Calculated properties

Task: estimate the DFT-HSE06 result for Mn on Ga's site in InGaZnO4 (P2/m) (Ga and Zn ordered in rows, charge +2, spin 1, about Cs symmetry, nucleus: O with 1 Mn at 1.73 Å, 1 Ga at 2.04 Å and 1 Zn at 2.14 Å, 1.73 Å from the atom with the most spin, mean of 2 alike).
Answer: ¹⁷O HFC principal value A_ii (lowest in magnitude) -0.26 MHz, ¹⁷O A-tensor eigenvalue of intermediate magnitude 12.1 MHz, oxygen-17 hyperfine interaction tensor eigenvalue farthest from zero -24.7 MHz and core spin-polarisation contribution to A_iso(¹⁷O) -0.67 MHz